Calculated properties

Formula  Symmetry  System  Theory  Result
ZrTi3Si4  P21/m  -  GGA-PBEsol  D(E) averaged from about 0.4 eV below to about 0.4 eV above EF 0.388 states/eV per atom
Ti4TaW3C4  Cm  +3% biaxial strain parallel to (001)  GGA-PBEsol  D(E) averaged from about 0.4 eV below to about 0.4 eV above EF 0.656 states/eV per atom; energy difference ΔE with respect to the unstrained lattice 21.64 meV/atom; average in-plane normal stress (+ tensile, − compressive) 9.267 GPa
W3NbSi8  P2/m  -  MS2  calculated energy band gap 0.0 eV
KNa2AgO2  I4mm  -  PBEsol+D4  bulk modulus K 42 GPa